First-principles data

## diamond cubic Si, vacancy–B complex (V_Si–B_Si), in its lowest form at each charge
r2SCAN results
remark: the spin is unsure
algebraically smallest eigenvalue of Pij, the elastic dipole tensor, in the -1 charge state with EF at the valence-band edge (positive if the crystal expands): -14.7 eV
elastic dipole tensor, middle principal component, q = -1, EF at VBM, positive if the defect expands the lattice: -14.7 eV
largest eigenvalue of the defect force-dipole tensor at charge -1, with the Fermi level at the valence band edge (positive when the defect expands the lattice): -8.4 eV

## InGaZnO4 in P2/m, Li on Zn's site next to Sn on In's site, with its cations ordered, in its lowest form at each charge
HSE06 results
remark: the pair may not be bound; the supercell may bias an open shell's anisotropy; not checked against measurements
algebraically smallest eigenvalue of Pij, the elastic dipole tensor, in the +2 charge state with EF at the valence-band edge (positive if the crystal expands): -3.7 eV
elastic dipole tensor, middle principal component, q = +2, EF at VBM, positive if the defect expands the lattice: 0.4 eV
largest eigenvalue of the defect force-dipole tensor at charge +2, with the Fermi level at the valence band edge (positive when the defect expands the lattice): 9.9 eV

## wurtzite AlN in P63mc, Mg on Al's site next to Si on Al's site, in its lowest form at each charge
HSE06 results
remark: not checked against measurements
algebraically smallest eigenvalue of Pij, the elastic dipole tensor, in the +1 charge state with EF at the valence-band edge (positive if the crystal expands): 0.5 eV
elastic dipole tensor, middle principal component, q = +1, EF at VBM, positive if the defect expands the lattice: 1.9 eV
largest eigenvalue of the defect force-dipole tensor at charge +1, with the Fermi level at the valence band edge (positive when the defect expands the lattice): 4.2 eV

## hexagonal GaN, O–Mg complex (O_N–Mg_Ga), in its lowest form at each charge
DD-r2SCAN results
remark: not checked against measurements
algebraically smallest eigenvalue of Pij, the elastic dipole tensor, in the 0 charge state (positive if the crystal expands): 2.0 eV
middle principal value of the elastic dipole tensor Pij at q = 0 (positive = expands the crystal): 3.4 eV
largest principal value of the elastic dipole tensor in charge state 0 (positive for lattice expansion): 3.7 eV

## alpha-quartz SiO2 in P3_221, Cu–C complex (Cu_i–C_Si), in its lowest form at each charge
r2SCAN results
remark: the supercell may bias an open shell's anisotropy; not checked against measurements
algebraically smallest eigenvalue of Pij, the elastic dipole tensor, in the 0 charge state (positive if the crystal expands): -2.6 eV
middle principal value of the elastic dipole tensor Pij at q = 0 (positive = expands the crystal): 8.0 eV
largest principal value of the elastic dipole tensor in charge state 0 (positive for lattice expansion): 11.8 eV

## MgO in Fm-3m, interstitial Ag, in the lowest form on its migration path
PBEsol results
remark: a rival form or path lies close; not checked against measurements
algebraically smallest eigenvalue of Pij, the elastic dipole tensor, in the +1 charge state with EF at the valence-band edge (positive if the crystal expands): 22.0 eV
elastic dipole tensor, middle principal component, q = +1, EF at VBM, positive if the defect expands the lattice: 35.7 eV
largest eigenvalue of the defect force-dipole tensor at charge +1, with the Fermi level at the valence band edge (positive when the defect expands the lattice): 37.3 eV

## Hf1 O4 Zr1 in Pc, W–F complex (W_Hf–F_O), an ordered alloy, in its lowest form at each charge
HSE06 results
remark: the supercell may bias an open shell's anisotropy; not checked against measurements
algebraically smallest eigenvalue of Pij, the elastic dipole tensor, in the 0 charge state (positive if the crystal expands): 2.7 eV
middle principal value of the elastic dipole tensor Pij at q = 0 (positive = expands the crystal): 4.8 eV
largest principal value of the elastic dipole tensor in charge state 0 (positive for lattice expansion): 6.9 eV

## sinoite (Si2N2O), In interstitial, in the lowest form on its migration path
PBEsol results
remark: not checked against measurements
algebraically smallest eigenvalue of Pij, the elastic dipole tensor, in the +1 charge state with EF at the valence-band edge (positive if the crystal expands): 6.5 eV
elastic dipole tensor, middle principal component, q = +1, EF at VBM, positive if the defect expands the lattice: 7.6 eV
largest eigenvalue of the defect force-dipole tensor at charge +1, with the Fermi level at the valence band edge (positive when the defect expands the lattice): 12.4 eV

## wurtzite ZnO, H–Cu complex (H_i–Cu_Zn), in its lowest form at each charge
r2SCAN results
remark: not checked against measurements
algebraically smallest eigenvalue of Pij, the elastic dipole tensor, in the +1 charge state with EF at the valence-band edge (positive if the crystal expands): 3.9 eV
elastic dipole tensor, middle principal component, q = +1, EF at VBM, positive if the defect expands the lattice: 9.2 eV
largest eigenvalue of the defect force-dipole tensor at charge +1, with the Fermi level at the valence band edge (positive when the defect expands the lattice): 9.6 eV

## alpha-Al2O3 in R-3c, Zr on Al's site, in its lowest form at each charge
DD-r2SCAN results
remark: the supercell may bias an open shell's anisotropy; not checked against measurements
algebraically smallest eigenvalue of Pij, the elastic dipole tensor, in the -1 charge state with EF at the valence-band edge (positive if the crystal expands): 15.3 eV
elastic dipole tensor, middle principal component, q = -1, EF at VBM, positive if the defect expands the lattice: 30.5 eV
largest eigenvalue of the defect force-dipole tensor at charge -1, with the Fermi level at the valence band edge (positive when the defect expands the lattice): 30.5 eV

## monoclinic HfO2, O–Ti complex (O_i–Ti_Hf), in its lowest form at each charge
DD-r2SCAN results
remark: not checked against measurements
algebraically smallest eigenvalue of Pij, the elastic dipole tensor, in the 0 charge state (positive if the crystal expands): -9.0 eV
middle principal value of the elastic dipole tensor Pij at q = 0 (positive = expands the crystal): -4.2 eV
largest principal value of the elastic dipole tensor in charge state 0 (positive for lattice expansion): -1.3 eV

## C in Fd-3m, interstitial Mn, in the lowest form on its migration path
r2SCAN results
remark: this method missed its lab check
algebraically smallest eigenvalue of Pij, the elastic dipole tensor, in the +1 charge state with EF at the valence-band edge (positive if the crystal expands): 28.2 eV
elastic dipole tensor, middle principal component, q = +1, EF at VBM, positive if the defect expands the lattice: 51.9 eV
largest eigenvalue of the defect force-dipole tensor at charge +1, with the Fermi level at the valence band edge (positive when the defect expands the lattice): 51.9 eV

## β-Si3N4 in P63/m, interstitial Ag, in the lowest form on its migration path
HSE06 results
remark: not checked against measurements
algebraically smallest eigenvalue of Pij, the elastic dipole tensor, in the +1 charge state with EF at the valence-band edge (positive if the crystal expands): 1.6 eV
elastic dipole tensor, middle principal component, q = +1, EF at VBM, positive if the defect expands the lattice: 8.7 eV
largest eigenvalue of the defect force-dipole tensor at charge +1, with the Fermi level at the valence band edge (positive when the defect expands the lattice): 8.7 eV

## monoclinic ZrO2 in P2_1/c, vacancy–Si complex (V_Zr–Si_Zr), in the lowest form on its migration path
r2SCAN results
remark: a rival form or path lies close; not checked against measurements
algebraically smallest eigenvalue of Pij, the elastic dipole tensor, in the -4 charge state with EF at the valence-band edge (positive if the crystal expands): 4.2 eV
elastic dipole tensor, middle principal component, q = -4, EF at VBM, positive if the defect expands the lattice: 5.9 eV
largest eigenvalue of the defect force-dipole tensor at charge -4, with the Fermi level at the valence band edge (positive when the defect expands the lattice): 21.6 eV

## Hf1 O4 Si1 in I4_1/amd, P dopant on a Si site, in its lowest form at each charge
HSE06 results
remark: not checked against measurements
algebraically smallest eigenvalue of Pij, the elastic dipole tensor, in the -1 charge state with EF at the valence-band edge (positive if the crystal expands): 5.1 eV
elastic dipole tensor, middle principal component, q = -1, EF at VBM, positive if the defect expands the lattice: 5.7 eV
largest eigenvalue of the defect force-dipole tensor at charge -1, with the Fermi level at the valence band edge (positive when the defect expands the lattice): 14.0 eV

## C11b MoSi2, B dopant on a Si site
RPBE results
remark: not checked against measurements
lowest principal value of the force dipole tensor (positive when it dilates the crystal): -8.8 eV
P2, elastic dipole tensor eigenvalue with P1 ≤ P2 ≤ P3 (positive for expansion): -8.8 eV
elastic dipole tensor, max. principal value (> 0 for expansion): -3.7 eV

## CuAu-I ordered InGaAs2, Ti dopant on a Ga site, an ordered alloy, in its lowest form at each charge
DD-r2SCAN results
remark: not checked against measurements
algebraically smallest eigenvalue of Pij, the elastic dipole tensor, in the 0 charge state (positive if the crystal expands): 0.4 eV
middle principal value of the elastic dipole tensor Pij at q = 0 (positive = expands the crystal): 3.0 eV
largest principal value of the elastic dipole tensor in charge state 0 (positive for lattice expansion): 3.0 eV

## c-In2O3, Nb dopant on an In site, in its lowest form at each charge
DD-r2SCAN results
remark: not checked against measurements
algebraically smallest eigenvalue of Pij, the elastic dipole tensor, in the +2 charge state with EF at the valence-band edge (positive if the crystal expands): -2.4 eV
elastic dipole tensor, middle principal component, q = +2, EF at VBM, positive if the defect expands the lattice: -2.4 eV
largest eigenvalue of the defect force-dipole tensor at charge +2, with the Fermi level at the valence band edge (positive when the defect expands the lattice): -1.5 eV

## wurtzite BeO, vacancy–C complex (V_O–C_O), in the lowest form on its migration path
r2SCAN results
remark: a rival form or path lies close; not checked against measurements
algebraically smallest eigenvalue of Pij, the elastic dipole tensor, in the 0 charge state (positive if the crystal expands): 8.5 eV
middle principal value of the elastic dipole tensor Pij at q = 0 (positive = expands the crystal): 15.4 eV
largest principal value of the elastic dipole tensor in charge state 0 (positive for lattice expansion): 16.6 eV

## 4H-SiC in P6_3mc, O–B complex (O_i–B_Si), in its lowest form at each charge
HSE06 results
remark: not checked against measurements
algebraically smallest eigenvalue of Pij, the elastic dipole tensor, in the 0 charge state (positive if the crystal expands): -3.3 eV
middle principal value of the elastic dipole tensor Pij at q = 0 (positive = expands the crystal): 8.0 eV
largest principal value of the elastic dipole tensor in charge state 0 (positive for lattice expansion): 19.4 eV

## zinc-blende AlAs in F-43m, Al vacancy, in its lowest form at each charge
DD-r2SCAN results
remark: the spin is unsure; not checked against measurements
algebraically smallest eigenvalue of Pij, the elastic dipole tensor, in the -1 charge state with EF at the valence-band edge (positive if the crystal expands): -4.8 eV
elastic dipole tensor, middle principal component, q = -1, EF at VBM, positive if the defect expands the lattice: -4.7 eV
largest eigenvalue of the defect force-dipole tensor at charge -1, with the Fermi level at the valence band edge (positive when the defect expands the lattice): 0.2 eV

## B20 CoSi in P213, Ir on Co's site
RPBE results
remark: not checked against measurements
lowest principal value of the force dipole tensor (positive when it dilates the crystal): 7.9 eV
P2, elastic dipole tensor eigenvalue with P1 ≤ P2 ≤ P3 (positive for expansion): 7.9 eV
elastic dipole tensor, max. principal value (> 0 for expansion): 8.5 eV

## zinc-blende BN, vacancy–O complex (V_N–O_N), in its lowest form at each charge
HSE06 results
remark: not checked against measurements
algebraically smallest eigenvalue of Pij, the elastic dipole tensor, in the 0 charge state (positive if the crystal expands): -22.6 eV
middle principal value of the elastic dipole tensor Pij at q = 0 (positive = expands the crystal): -7.9 eV
largest principal value of the elastic dipole tensor in charge state 0 (positive for lattice expansion): 23.3 eV

## β-Ga2O3 in C2/m, O–Ti complex (O_i–Ti_Ga), in its lowest form at each charge
DD-r2SCAN results
remark: the pair may not be bound; the supercell may bias an open shell's anisotropy; not checked against measurements
algebraically smallest eigenvalue of Pij, the elastic dipole tensor, in the +2 charge state with EF at the valence-band edge (positive if the crystal expands): 9.0 eV
elastic dipole tensor, middle principal component, q = +2, EF at VBM, positive if the defect expands the lattice: 12.4 eV
largest eigenvalue of the defect force-dipole tensor at charge +2, with the Fermi level at the valence band edge (positive when the defect expands the lattice): 14.3 eV

## Ge-I, F–B complex (F_i–B_Ge), in its lowest form at each charge
r2SCAN results
algebraically smallest eigenvalue of Pij, the elastic dipole tensor, in the 0 charge state (positive if the crystal expands): -5.4 eV
middle principal value of the elastic dipole tensor Pij at q = 0 (positive = expands the crystal): -5.4 eV
largest principal value of the elastic dipole tensor in charge state 0 (positive for lattice expansion): 7.8 eV

## θ-TaN in P-6m2, vacancy–F complex (V_N–F_N), in the lowest form on its migration path
PBEsol results
remark: a rival form or path lies close; a doubtful electronic state; not checked against measurements
lowest principal value of the force dipole tensor (positive when it dilates the crystal): 0.7 eV
P2, elastic dipole tensor eigenvalue with P1 ≤ P2 ≤ P3 (positive for expansion): 6.7 eV
elastic dipole tensor, max. principal value (> 0 for expansion): 13.0 eV

## zinc-blende SiGe in F-43m, Au interstitial, an ordered alloy, in the lowest form on its migration path
r2SCAN results
remark: a rival form or path lies close; not checked against measurements
algebraically smallest eigenvalue of Pij, the elastic dipole tensor, in the -1 charge state with EF at the valence-band edge (positive if the crystal expands): 6.2 eV
elastic dipole tensor, middle principal component, q = -1, EF at VBM, positive if the defect expands the lattice: 6.2 eV
largest eigenvalue of the defect force-dipole tensor at charge -1, with the Fermi level at the valence band edge (positive when the defect expands the lattice): 16.7 eV

## hcp Ru in P63/mmc, Cd on Ru's site
r2SCAN results
remark: the same calculation in PBEsol missed its lab check
lowest principal value of the force dipole tensor (positive when it dilates the crystal): 8.9 eV
P2, elastic dipole tensor eigenvalue with P1 ≤ P2 ≤ P3 (positive for expansion): 8.9 eV
elastic dipole tensor, max. principal value (> 0 for expansion): 13.7 eV

## hexagonal La2O3 in P-3m1, vacancy–Si complex (V_O–Si_La), in its lowest form at each charge
DD-r2SCAN results
remark: the supercell may bias an open shell's anisotropy; not checked against measurements
algebraically smallest eigenvalue of Pij, the elastic dipole tensor, in the +2 charge state with EF at the valence-band edge (positive if the crystal expands): -12.2 eV
elastic dipole tensor, middle principal component, q = +2, EF at VBM, positive if the defect expands the lattice: -7.8 eV
largest eigenvalue of the defect force-dipole tensor at charge +2, with the Fermi level at the valence band edge (positive when the defect expands the lattice): 5.3 eV

## Ag in Fm-3m, Ru on Ag's site next to a vacancy of Ag, in the lowest form on its migration path
PBEsol results
remark: a rival form or path lies close; this method missed its lab check
lowest principal value of the force dipole tensor (positive when it dilates the crystal): -6.7 eV
P2, elastic dipole tensor eigenvalue with P1 ≤ P2 ≤ P3 (positive for expansion): -6.6 eV
elastic dipole tensor, max. principal value (> 0 for expansion): -6.6 eV

## cubic Y2O3 in Ia-3, Ge on Y's site, in its lowest form at each charge
r2SCAN results
remark: not checked against measurements
algebraically smallest eigenvalue of Pij, the elastic dipole tensor, in the +1 charge state with EF at the valence-band edge (positive if the crystal expands): -11.2 eV
elastic dipole tensor, middle principal component, q = +1, EF at VBM, positive if the defect expands the lattice: -11.2 eV
largest eigenvalue of the defect force-dipole tensor at charge +1, with the Fermi level at the valence band edge (positive when the defect expands the lattice): -6.1 eV